{"formula": "Al5NiMo2", "sg": "P4/mmm", "case": "neutral Ni vacancy (V_Ni), 32-atom supercell, referenced to the pure elements", "xc": "PBEsol", "formation enthalpy [eV]": 1.44}